DFT results

Calculations on V<sub>4</sub>Mo<sub>5</sub> (space group I4/mmm) with r²SCAN+SOC (remark: doubtful: it includes the strain energy of another functional's geometry) yield an enthalpy of formation of -0.13 eV per atom.